TaNb5Ru6 in Immm | MACE-MPA-0 (machine-learned potential) | shear modulus (VRH average) 95.54 GPa | isotropic Young's modulus in the Voigt–Reuss–Hill (VRH) scheme 252.6 GPa | Poisson's ratio from the Hill-averaged bulk and shear moduli 0.322 | isotropic aggregate VP 5.822 km s⁻¹ | transverse sound velocity vt of the polycrystalline aggregate 2.985 km s⁻¹ | Debye temperature (elastic) 393.7 K
Y3AlO in R-3m, #166 | LDA | mean density of states in a window of roughly ±0.4 eV centred on EF 0.586 states/eV per atom
Au3ZnSn3 in R-3, #148, (11-20) surface plane, thickness t = 7.9 Å | OFR2 | electron work function 4.28 eV
Cu2SnCl6, neutral Sn monovacancy (V_Sn) in a sheet, 36-site supercell | HSE | electron affinity 5.94 eV
AuSb in R-3m, #166, Bi atom occupying a Sb lattice site (Bi_Sb), substitution level 1/14 | vdW-DF (remark: doubtful: it includes the strain energy of another functional's geometry) | energy of substitution -0.05 eV
TiNb2Pt in P4_2/mmc, #131 | GGA-PBEsol | mean density of states in a window of roughly ±0.4 eV centred on EF 0.880 states/eV per atom
SrPdAl3, (100) film, about 13 Å thick, with Ga for the outermost Al | HSE (remark: doubtful) | mean density of states in a window of roughly ±0.2 eV centred on EF 0.391 states/eV per atom
In2Ga3Al3Sb8 in P1, Sn substituting for Sb (site 6 of 8), 1 in 16 | HSE | computed E_LUMO − E_HOMO 0.000 eV
Ga3Al4PAs6 in Cm, Ge substituting for Ga (next to 2 As and 2 P), 1 in 6 | MACE-MPA-0 (machine-learned potential) | energy of substitution 1.04 eV
HfPdCu in I4mm, #107, (110) surface plane, thickness t = 11.9 Å | r²SCAN | avg. NN distance rNN 2.692 angstrom | film thickness (nucleus to nucleus) 9.568 angstrom | min. internuclear distance 2.634 angstrom
MgPdGa in P-6m2, #187, neutral Pd monovacancy (V_Pd), 36-atom simulation cell, with respect to the elemental phases | GGA-PBEsol | E_f 2.11 eV
hexagonal vanadium diboride | TM | mean density of states in a window of roughly ±0.4 eV centred on EF 0.389 states/eV per atom
4H(a)-tantalum diselenide | GAM (remark: doubtful: it includes the strain energy of another functional's geometry) | heat of formation -0.33 eV per atom
SrCaAuZn in Amm2, #38, (010) surface plane, thickness t = 8.6 Å | r²SCAN | computed Eg 0.00 eV
Sr3Al3Ge2SbO14 in P321, #150 | HSE | computed largest gap near EF 5.469 eV | computed E_LUMO − E_HOMO 5.469 eV
ordered Hf2.5Zr0.5VN4 in P4mm, #99 | GGA-PBEsol | lattice parameter a 3.137 angstrom | unit-cell parameter c 17.66 angstrom
ScHf2Co4Si4 in C2/m, #12, neutral Hf antisite on the Co site (Hf_Co), 33-site supercell | r²SCAN+rVV10 | mean density of states in a window of roughly ±0.4 eV centred on EF 0.516 states/eV per atom
NiAs-type ScTe in P63/mmc | LDA | mean density of states in a window of roughly ±0.4 eV centred on EF 0.763 states/eV per atom
aluminum nitride in P4_2/mnm, #136 | M06-SX | computed Eg 5.61 eV [observed: AlN (wurtzite, P63mc): band gap = 6.0 eV (300 K)]
ordered Zr0.25Ti0.75N in I4/mmm, #139 | MS1 | mean density of states in a window of roughly ±0.4 eV centred on EF 0.421 states/eV per atom
Zr4In2AlGa in P4/mmm | PET-MAD-S 1.6 (machine-learned potential) | E_mix (ref. Zr2InAl and Zr2InGa, both P4/mmm) 0.494 meV per atom
Rb3RhCl5F in Cm, #8 | GGA-PBEsol (remark: doubtful) | harmonic mean of the directional hole effective masses 5.111 m_e
CaInF6 in Fm-3m, (001) surface, 17.2 Å film | HSE (remark: doubtful: it includes the strain energy of another functional's geometry) | surface energy 0.26 J m-2
Co2FeIn in Immm, #71 | MACE-MPA-0 (machine-learned potential) | isotropic aggregate VP 5.379 km s⁻¹ | transverse sound velocity vt of the polycrystalline aggregate 2.731 km s⁻¹ | Debye temperature (elastic) 383.9 K